Calculated properties

Zr2HfCr2S8 (C2/m); r2SCAN (remark: doubtful); formation energy: -1.50 eV per atom